1. BeMg3N2O in No. 123: DFT-PBEsol mean atomic volume 10.3 A^3/atom